Cu (space group Fm-3m), solute Co on the (111) surface, unreconstructed, with the A step (close-packed, with a square microfacet), on the vicinal (557) surface with terraces 12.4 Å wide, one Co per 7.6 Å of step, relative to Co in place of a top-layer Cu atom in the terrace's middle; GGA-PBEsol (remark: not checked against measurements); E_site (solute replacing Cu at the step edge) 0.24 eV; E_site (solute replacing top-layer Cu at the step foot) -0.06 eV; site energy E_site as an adatom attached to the step edge (bulk reference for the extra host Cu atom) 0.68 eV; terrace adatom site energy E_site (bulk reference for the extra host Cu atom) 1.55 eV